Simulation summary

formula	symmetry	system	method	remark	electron effective mass m* [m_0]
WMo2S4Te2	#8	-	HISS+SOC	-	0.51
SrAu2SnSe2S2	#5	-	DFT-PBEsol	doubtful	0.40
InGaNb2O8	P2	-	DFT-PBEsol	-	1.21
SrPbGeSe4	#40	-	DFT (r2SCAN)	-	0.57
BaSrIn2Al2Te8	#89	-	DFT-PBEsol	-	0.21
Cu2Ga6AsP3Te4	#42	-	DFT (r2SCAN)	doubtful	0.18
GaAl4P2Sb2As	#5	-	DFT-PBEsol	-	0.19
Na2LaSbS4	#10	-	DFT-PBEsol	doubtful	0.38
AlGaTe5	#82	-	mTASK	-	0.43
MgCuP	#186	-	DFT (r2SCAN)	-	0.35
Mg2Hg4SeS5	#1	-	hybrid DFT (HSE06)	-	0.13
ScSnSbTe4	#8	-	rev-vdW-DF2	doubtful	1.08
Ag4ZnCdSi2S4Se4	#1	-	vdW-DF2	-	0.15
CuCd2GaTeS3	#8	-	hybrid DFT (HSE06)	-	0.15
InGaAl8As8Sb2	#5	-	EV93	-	0.18
Na2CrO4	#121	-	hybrid DFT (HSE06)	-	2.85
Al4Se3S3	#8	-	DFT (LDA)	-	0.50
Sr2P2O7	#12	-	HLE16	-	0.68
CaBi2O4	#166	-	DFT (LDA)	-	1.97
Sc2In2Al3N7	#8	-	TPSS	-	0.82
CaSe2O5	#15	-	r2SCAN+D3(BJ)	doubtful	2.02
KC2N5H4O6	P1	-	rVV10	doubtful	3.70
ZrSnTe4	#36	two-dimensional (2D) nanosheet, 2 monolayers	r2SCAN+D3(BJ)	-	0.45
Ga3SiCP3	#6	-	GLLB-SC	-	0.23
In2Al5GaP6Sb2	#6	-	DFT-PBEsol	doubtful	0.32
KLi2SbSe4	#121	-	DFT-PBEsol	-	0.48
InCrO3	#148	-	HISS	-	0.39
RbAgS3	#15	-	r2SCAN+SOC	-	0.58
RbZnAuTe2	Cmme	-	DFT (r2SCAN)	doubtful	0.37
Zr2Sn3S7Se3	#8	-	rVV10	-	1.03
InGa2TeSe2	#8	-	HSE06+D3(BJ)	-	0.14
MgAgInSe2S	#8	-	DFT (r2SCAN)	-	0.15